Calculated properties

DD-RSH-CAM predicts that a F-site vacancy in Ca5(BO3)3F in Cm has a transition level above valence band (+1/0) of 5.14 eV, a transition level below conduction band (+1/0) of 3.22 eV, a transition level above valence band (0/-1) of 6.77 eV and a transition level below conduction band (0/-1) of 1.58 eV.